Calculated properties

formula; space group; case; method; remark; result
Au12Sn3Sb; Fmm2; -; TM; -; average DOS within approximately ±0.4 eV of the Fermi level 0.276 states/eV per atom
IrPb; Cmcm; -; SOGGA; -; average DOS within approximately ±0.4 eV of the Fermi level 0.605 states/eV per atom
CrGaBr2F; P4/mmm; in the ferromagnetic phase; WC; -; "average DOS within approximately ±0.4 eV of the Fermi level 0.172 states/eV per atom; DOS spin polarization near EF 90.90 %; maximum site-projected spin moment 3.405 μ_B"
Pd8Sn2Bi; C2/m; [100] axis strained uniaxially by +1.6%; r²SCAN; -; "average DOS within approximately ±0.4 eV of the Fermi level 0.421 states/eV per atom; total energy per atom referenced to zero strain 0.873 meV atom⁻¹; stress along the uniaxial loading direction (positive for tension) 1.087 GPa"
BaSrCdLaTe4; P2/m; -; WC; doubtful: the average over energy may be far from the value at the Fermi level itself, and can even change the other way; average DOS within approximately ±0.4 eV of the Fermi level 0.431 states/eV per atom
YLu2Sc3Pd6; Immm; [001] axis strained uniaxially by -0.5%; HSE06; -; "average DOS within approximately ±0.4 eV of the Fermi level 0.500 states/eV per atom; total energy per atom referenced to zero strain 0.140 meV atom⁻¹; stress along the uniaxial loading direction (positive for tension) -0.495 GPa"
SrLaCu2Ge12; I4/mmm; +1% biaxial strain in the (100) plane; PBEsol; -; "average DOS within approximately ±0.4 eV of the Fermi level 0.445 states/eV per atom; total energy per atom referenced to zero strain -0.345 meV atom⁻¹; average in-plane normal stress (+ tensile, − compressive) 0.048 GPa"
PuIn2; Cmmm; +2.25% (100) biaxial strain; r²SCAN; "not the ground state; doubtful: it relaxed to a cell whose proportions differ from the given one's by over 8%"; "average DOS within approximately ±0.4 eV of the Fermi level 1.337 states/eV per atom; maximum site-projected spin moment 5.347 μ_B; total energy per atom referenced to zero strain 4.095 meV atom⁻¹; average in-plane normal stress (+ tensile, − compressive) 1.887 GPa"
Co2PtCu8; C2/m; -; optPBE-vdW; -; "average DOS within approximately ±0.4 eV of the Fermi level 0.703 states/eV per atom; DOS spin polarization near EF -52.15 %; maximum site-projected spin moment 1.545 μ_B"
Ni2AuIn; Fm-3m; -; PBEsol; -; average DOS within approximately ±0.4 eV of the Fermi level 0.625 states/eV per atom
Mn5Pt4Au; P4/mmm; spins ferromagnetic; r²SCAN; -; "average DOS within approximately ±0.4 eV of the Fermi level 0.298 states/eV per atom; DOS spin polarization near EF -13.89 %; maximum site-projected spin moment 4.198 μ_B"
Ca4Cu8PbGeAs6; I-42m; -; PBEsol; -; average DOS within approximately ±0.4 eV of the Fermi level 0.270 states/eV per atom
Al3Ga3N5As; P3m1; -; r²SCAN; -; average DOS within approximately ±0.4 eV of the Fermi level 0.103 states/eV per atom
U4Te3O4; I4/mmm; [001] axis strained uniaxially by +3%; optPBE-vdW; doubtful; "average DOS within approximately ±0.4 eV of the Fermi level 1.693 states/eV per atom; DOS spin polarization near EF 95.20 %"
SnC8Si3; P3m1; -; PBEsol; -; average DOS within approximately ±0.4 eV of the Fermi level 0.100 states/eV per atom
Pd8Zn2Bi; C2/m; -; r²SCAN; -; average DOS within approximately ±0.4 eV of the Fermi level 0.453 states/eV per atom
FeCo3Si2; C2/m; C2/m-ordered, unlike-pair fraction 41%; PBEsol; -; "average DOS within approximately ±0.4 eV of the Fermi level 1.065 states/eV per atom; DOS spin polarization near EF -28.02 %; maximum site-projected spin moment 1.159 μ_B; E − E(C2/m order, 47% unlike pairs) 43.11 meV atom⁻¹"
Ti2AsPSe8; C2/m; -; HSE06+D3(BJ); -; average DOS within approximately ±0.4 eV of the Fermi level 0.272 states/eV per atom
LuPd3Au; P1; P1-ordered, unlike-pair fraction 44%; PBEsol; -; "average DOS within approximately ±0.4 eV of the Fermi level 0.538 states/eV per atom; ΔE relative to the Cm configuration 5.392 meV atom⁻¹"
Ta2MoSi2C5; P3m1; -; HSE06; -; average DOS within approximately ±0.4 eV of the Fermi level 0.284 states/eV per atom
Ag2As2S7; C2/m; constrained to the Ag2P2S7 lattice; r²SCAN; -; average DOS within approximately ±0.4 eV of the Fermi level 0.511 states/eV per atom
MgIn7La4Pt2Li2; P1; -; BEEF-vdW; -; average DOS within approximately ±0.4 eV of the Fermi level 0.656 states/eV per atom
MnPd4; P-1; +0.5% uniaxial strain along [010]; r²SCAN; -; "average DOS within approximately ±0.4 eV of the Fermi level 0.975 states/eV per atom; maximum site-projected spin moment 4.189 μ_B; total energy per atom referenced to zero strain 0.207 meV atom⁻¹; stress along the uniaxial loading direction (positive for tension) 0.755 GPa"
IrIn2; Fddd; +3% (001) biaxial strain; HSE06; -; "average DOS within approximately ±0.4 eV of the Fermi level 0.441 states/eV per atom; total energy per atom referenced to zero strain 24.52 meV atom⁻¹; average in-plane normal stress (+ tensile, − compressive) 6.130 GPa"
CoAg2Ni6Cu6; Fmm2; at 6 GPa; OFR2; -; "average DOS within approximately ±0.4 eV of the Fermi level 0.853 states/eV per atom; DOS spin polarization near EF -52.17 %; maximum site-projected spin moment 1.749 μ_B"
MoPt3S8; C2/m; -; vdW-DF; -; average DOS within approximately ±0.4 eV of the Fermi level 0.315 states/eV per atom
Mn4Fe8NiPt; C2; -; PBEsol; doubtful; "average DOS within approximately ±0.4 eV of the Fermi level 1.241 states/eV per atom; DOS spin polarization near EF 0.18 %; maximum site-projected spin moment 1.735 μ_B"
FePb4; P4/mcc; -; LDA; doubtful; average DOS within approximately ±0.4 eV of the Fermi level 0.725 states/eV per atom
MnIrO4; Pmc21; -; LDA; -; "average DOS within approximately ±0.4 eV of the Fermi level 0.551 states/eV per atom; maximum site-projected spin moment 2.749 μ_B"
CuIn4GaO8; F-43m; -; r²SCAN; doubtful: the average over energy may be far from the value at the Fermi level itself, and can even change the other way; "average DOS within approximately ±0.4 eV of the Fermi level 0.342 states/eV per atom; DOS spin polarization near EF -56.24 %"
NbPdSi; Pnma; -2.4% (010) biaxial strain; MS-B86bl; doubtful: the average over energy may be far from the value at the Fermi level itself, and can even change the other way; average DOS within approximately ±0.4 eV of the Fermi level 0.546 states/eV per atom
CrPt5; Pm; uniaxially strained by +2.4% along [010], zero transverse strain; HSE06; -; "average DOS within approximately ±0.4 eV of the Fermi level 0.610 states/eV per atom; maximum site-projected spin moment 3.491 μ_B; total energy per atom referenced to zero strain 10.79 meV atom⁻¹; stress along the uniaxial loading direction (positive for tension) 9.102 GPa"